## WRe6Pt in No. 187
r²SCAN results
density: 20.92 g/cm³
cohesive energy: 7.38 eV/atom
states at Fermi level: 0.709 per eV per atom

## (100)-oriented LaInBiAs surface in No. 11
r2SCAN+rVV10 results
work function: 3.61 eV

## Pb2CrVO7F in No. 4
r2SCAN+U results
calculated least direct gap: 2.43 eV

## CaBi6S4 in No. 164
Meep, on r2SCAN results
wire-grid extinction ratio at 365 nm: 50.8 dB
wire-grid transmittance at 365 nm: 60 %

## Tl2SiTe3 in No. 14, temperature: 600, bands: hse06, carriers: electrons, doping: 19
strained cells' stresses (r2SCAN+rVV10) results
longitudinal modulus, as AMSET was given it: 32 GPa

## Ti2O3F2 in C2/c, temperature: 300, carriers: holes, doping: 19
r2SCAN's bands with HSE06's correction to the gap (without spin-orbit coupling) results
calculated band gap of the bands used: 4.21 eV

## Pu2C3-type La2C3
r2SCAN, from the optical spectrum results
plasma energy of the free electrons: 1.40 eV

## ScTi2B4C in No. 194
r²SCAN results
plasma energy in r2SCAN: 4.16 eV
resistivity at 300 K of a square wire 8 nm wide in r2SCAN: 27.0 μΩ cm
phonon-limited resistivity at 77 K by Ziman's formula in r2SCAN: 0.25 μΩ cm
Drude lifetime of the electrons at 300 K: 26.6 fs
rise of the phonon-limited resistivity with temperature at 300 K in r2SCAN: 0.560 % per K
ratio of the highest to the lowest resistivity by direction in r2SCAN: 1.14

## CsSbP2S6 in No. 143
r2SCAN+rVV10 results
volume: 30.8 Å³/atom

## ZnGaGeN3 in No. 20, temperature: 300
r²SCAN results
lattice thermal conductivity along c at 300 K by the Boltzmann equation in r2SCAN: 78.05 W/(m K)

## Sr2Pr3As4Br in No. 194
HSE results
remark: 4f levels left out
calculated least direct gap: 0.90 eV

## SrHfO3 in No. 62, temperature: 300
Boltzmann equation in PET-MAD, on a structure that the potential relaxed and DFT didn't results
mean lattice thermal conductivity at 300 K by the Boltzmann equation in a learned potential: 4.30 W/(m K)
lattice thermal conductivity in its best direction at 300 K by the Boltzmann equation in a learned potential: 4.77 W/(m K)
lattice thermal conductivity in its worst direction at 300 K by the Boltzmann equation in a learned potential: 3.98 W/(m K)
ratio of the best direction's lattice thermal conductivity to the worst's at 300 K by the Boltzmann equation in a learned potential: 1.20
mean lattice thermal conductivity with one isotope of each element at 300 K by the Boltzmann equation in a learned potential: 4.31 W/(m K)
mean width of the phonons, as a share of their frequency, at 300 K by the Boltzmann equation in a learned potential: 2.68 %
expt.: thermal conductivity = 5.2 W/(m K) (orthorhombic perovskite, polycrystal, 298 K, corrected to full density)

## (S2)(AsCl3) in No. 2
HSE results
calculated band gap: 1.34 eV

## MgZr4N6 in No. 12, gap: HSE06, wavelength: 248, period: 100, width: 30, height: 150
PBEsol with the gap of HSE06, with independent particles results
film's refractive index n at 248 nm: 2.81
film's extinction coefficient k at 248 nm: 1.59

## HgCd2SeS2 in Cmc21
r2SCAN+rVV10 results
density: 5.98 g/cm³
energy above competing phases: 29 meV/atom
cohesive energy: 2.62 eV/atom

## MgTa2N3 in No. 193
r²SCAN results
bulk modulus: 295 GPa